Within PBEsol, gamma-MoC is found to have a minimum eigenvalue of the electron-phonon resistivity tensor ρ_e-ph at 300 K of 7.13 μΩ·cm, an electrical resistivity anisotropy ratio (max/min) of 1.21, a ρ_ph(77 K) from Ziman's resistivity formula of 0.30 μΩ·cm, a phonon-limited TCR at 300 K of 0.542 % per K, a Drude transport lifetime τ_tr at T = 300 K of 35.2 fs and a DFT-PBEsol intraband plasma frequency of 4.28 eV.
Within r²SCAN, FeDySi₃ [I4mm] is found to have a bulk modulus B_0 of 130 GPa.
Within HSE06+D3, SnHg₃Te₂F₆ [P3̄m1] is found to have a mean atomic volume of 21 Å³ per atom.
rock-salt SrO [Fm-3m] was studied in r²SCAN, where its density equals 5.01 g/cm3, its E_hull (compound itself excluded from the hull) equals -830 meV atom⁻¹ and its atomisation energy per atom equals 5.29 eV/atom. Experimentally, it has a density of 5.04 g/cm³ and a cohesive energy of 247 kcal/mol (298 K).
Re₄TlRb₃Te₁₀ [R3] (temperature: 300, mass of: Te, mass: 79.0) was studied in Boltzmann equation in r2SCAN+rVV10, with Te's mass set to 79, where its orientation-averaged phonon thermal conductivity at 300 K from the Boltzmann transport equation using r²SCAN and a modified mass for one element equals 0.21 W/(m K), its r2SCAN Boltzmann-transport lattice thermal conductivity κ_l along the best-conducting direction at 300 K after mass substitution on one element equals 0.21 W/(m K), its lattice thermal conductivity along the least conductive direction at 300 K (BTE, r2SCAN, one element's atomic mass modified) equals 0.20 W/(m K), its κ_L,max/κ_L,min at 300 K (r²SCAN, BTE, mass of one element modified) equals 1.06, its mean phonon thermal conductivity of the isotopically pure crystal at 300 K from the Boltzmann transport equation in r2SCAN, with the mass of one element altered equals 0.21 W/(m K) and its average phonon linewidth-to-frequency ratio at 300 K from the r2SCAN Boltzmann transport equation with the mass of one element modified equals 5.40 %.
Within r²SCAN, Mg17Ga12 [I-43m] is found to have an enthalpy of formation of -0.1 eV/atom.
ScTi2B2N2 [P-3m1] was studied in r²SCAN, where its electrical resistivity of a square nanowire 8 nm wide at 300 K (r2SCAN, with any SOC correction) equals 31.1 μΩ·cm, its electron transport relaxation time τ_tr at 300 K (Drude model, r2SCAN, incl. any SOC correction) equals 14.9 fs, its ρ_ph(77 K) from Ziman's resistivity formula equals 1.06 μΩ·cm, its plasma frequency (r2SCAN, with any SOC correction) equals 3.67 eV, its temperature coefficient of the phonon-limited resistivity at 300 K (r2SCAN, with any spin-orbit correction) equals 0.497 % per K and its ρ_max/ρ_min over directions (r2SCAN, SOC-corrected where applicable) equals 5.93.
Within r2SCAN+rVV10, ZnBi₃PbLi₃Cl₁₆ [P2] is found to have an enthalpy of formation of -1.5 eV/atom.